## dissociation of adsorbed H<sub>2</sub>O<sub>2</sub> into adsorbed OOH and H on C<sub>6</sub>H<sub>6</sub>-precovered Mo(110) (1.7 C<sub>6</sub>H<sub>6</sub> per nm²), A = 1.75 nm²
optB88-vdW//rev-vdW-DF2 results
remark: the same calculation in rev-vdW-DF2 missed its lab check on clean surfaces' barriers; only an estimate, as no saddle converged; a reactant or product has no intact minimum; the clean surface's cell may differ in width; the clean surface's value is doubtful
transition-state energy relative to that on the clean surface, both referenced to the gas phase: 0.15 eV

## reaction Cu(P(CH3)3)(Cp)* → Cu(P(CH3)3)* + (Cp)* on Al-terminated θ-CuAl2(001) precovered with 6.0 C2H5 per nm², A = 1.83 nm²
optB88-vdW//rev-vdW-DF2 results
remark: the same calculation in rev-vdW-DF2 missed its lab check on clean surfaces' barriers; the saddle has no imaginary mode on a rigid slab; the surface itself rearranges; the layer rearranges into a higher form than its reference, and a lower one may exist; the search may have missed a lower arrangement of the layer; getting through the layer probably has a higher barrier; it binds differently on the clean surface
transition-state energy relative to that on the clean surface, both referenced to the gas phase: 3.21 eV